{"compound": "CsSn2Br5", "space_group": "I4/mcm", "method": "r²SCAN+rVV10", "mass per unit volume [g/cc]": 4.73, "decomposition energy ΔE_d (compound minus competing phases) [meV/atom]": -21, "energy of cohesion [eV/atom]": 3.07}
{"compound": "AlW3N6", "space_group": "P63/mcm", "method": "r²SCAN", "mass per unit volume [g/cc]": 10.06, "energy of cohesion [eV/atom]": 6.08, "electronic density of states at the Fermi level N(E_F) [per eV per atom]": 0.42}